First-principles data

compound, symmetry, case, functional, result
CrVBO7, P1, no spin, r2SCAN+U, density 2.68 g/cm³
CsTlO, C2/m, -, r²SCAN, density 6.84 g/cm³; cohesive energy 2.95 eV/atom
Ni2Li3H10, "Fmmm, orthorhombic", -, r²SCAN, density 1.98 g/cm³; energy above competing phases 77 meV/atom; cohesive energy 2.67 eV/atom; states at Fermi level 0.04 per eV per atom
LaOsSi, P4/nmm, -, r²SCAN, density 9.07 g/cm³; energy above competing phases -45 meV/atom; cohesive energy 6.28 eV/atom; states at Fermi level 0.72 per eV per atom